Relaxed structures from a DFT study of these cases:
- solid Gd(C5HMe4)3 (C5HMe4 has SMILES Cc1c(C)c(C)[cH-]c1C); molecular crystal, hypothetical packing copied from the Y analogue
- gaseous Gd(C5HMe4)3 (C5HMe4 has SMILES Cc1c(C)c(C)[cH-]c1C); hypothetical packing copied from the Y analogue

They can include metastable forms, forms that only their symmetry keeps from distorting, and reference structures, such as a clean host or a free molecule. Many lattices were held, and may come from another functional.

The crystal (GdC27H39), relaxed in rev-vdW-DF2 with the lattice free:
{"group": "R-3", "cell": {"a": 15.411, "c": 16.471}, "sites": [["C", "18f", 0.0062, 0.7719, 0.6511], ["C", "18f", 0.0065, 0.7701, 0.8447], ["C", "18f", 0.0079, 0.1761, 0.7489], ["C", "18f", 0.022, 0.8436, 0.4085], ["C", "18f", 0.0226, 0.8415, 0.0937], ["C", "18f", 0.0495, 0.8729, 0.3212], ["C", "18f", 0.0499, 0.8722, 0.1808], ["C", "18f", 0.0504, 0.1961, 0.2944], ["C", "18f", 0.0509, 0.1971, 0.2081], ["Gd", "6c", 0, 0, 0.2511], ["H", "18f", 0.0054, 0.7892, 0.909], ["H", "18f", 0.0105, 0.8984, 0.4437], ["H", "18f", 0.0214, 0.3802, 0.8249], ["H", "18f", 0.0246, 0.398, 0.0302], ["H", "18f", 0.0259, 0.8124, 0.5928], ["H", "18f", 0.0401, 0.5906, 0.3455], ["H", "18f", 0.0423, 0.9061, 0.0533], ["H", "18f", 0.0474, 0.2293, 0.5863], ["H", "18f", 0.0509, 0.5812, 0.4929], ["H", "18f", 0.058, 0.2112, 0.9134], ["H", "18f", 0.0625, 0.804, 0.0695], ["H", "18f", 0.0822, 0.8376, 0.4397], ["H", "18f", 0.0833, 0.2403, 0.7484]]}

A free molecule (27 C, 1 Gd and 39 H atoms), relaxed in rev-vdW-DF2:
67
pbc="F F F"
H -2.476 1.274 -2.982
H -3.182 0.164 -1.786
H -3.032 -0.339 -3.474
H 3.218 -0.54 -1.642
H 2.824 0.691 -2.863
H 3.037 -1.006 -3.337
H -2.995 -2.718 0.54
H -3.375 -1.03 0.945
H -3.371 -2.261 2.213
H 3.025 -1.733 1.089
H 2.306 -3.301 0.659
H 2.698 -2.929 2.349
H -2.48 2.318 2.263
H -3.043 1.921 0.625
H -2.701 3.601 1.056
H 3.357 1.218 0.769
H 2.821 1.736 2.383
H 3.369 2.933 1.193
H -1.986 -3.232 -3.062
H -2.858 -2.435 -1.742
H -1.58 -3.617 -1.384
H 2.336 -3.006 -1.625
H 1.37 -3.601 -2.986
H 0.817 -3.881 -1.33
H -1.877 -0.704 4.443
H -2.678 0.202 3.149
H -1.208 0.846 3.914
H 2.516 -0.369 3.266
H 1.479 -1.073 4.519
H 1.188 0.583 3.968
H -1.172 4.489 -1.495
H -2.254 3.089 -1.582
H -0.807 3.166 -2.611
H 2.939 2.518 -1.465
H 2.184 4.12 -1.42
H 1.59 2.903 -2.558
H 0.216 1.361 -2.953
H -0.361 -3.226 0.285
H 0.145 1.865 2.668
C -2.521 0.222 -2.671
C 2.625 -0.344 -2.555
C -2.848 -1.937 1.296
C 2.299 -2.502 1.412
C -2.351 2.564 1.201
C 2.796 1.998 1.317
C -1.865 -2.792 -2.054
C 1.304 -3.141 -1.982
C -1.693 -0.074 3.553
C 1.476 -0.422 3.624
C -1.196 3.389 -1.606
C 1.973 3.04 -1.535
C 0.096 0.329 -2.636
C -0.291 -2.435 1.025
C 0.195 2.105 1.61
C -1.145 -0.329 -2.421
C 1.152 -0.582 -2.369
C -1.386 -1.707 1.563
C 0.911 -1.96 1.615
C -0.915 2.415 0.78
C 1.382 2.163 0.832
C -0.853 -1.688 -2.084
C 0.558 -1.843 -2.052
C -0.862 -0.817 2.551
C 0.55 -0.972 2.583
C -0.402 2.737 -0.515
C 1.009 2.582 -0.483
Gd 0 0 0
